DFT results

rutile SnO$_2$ (space group P4$_2$/mnm, No. 136), substitutional cobalt on the tin site, charge 0, spin 1/2, about D2h symmetry, nucleus: Sn with 6 O at 2.06 to 2.09 Å, 3.68 Å from the atom with the most spin, mean of 4 alike / HSE06 (remark: the isotropic part lacks core polarization) / isotropic ¹¹⁹Sn hyperfine coupling constant A$_{iso}$ -47.5 MHz / axial component b of the tin-119 hyperfine tensor (A∥ = A$_{iso}$ + 2b) -0.27 MHz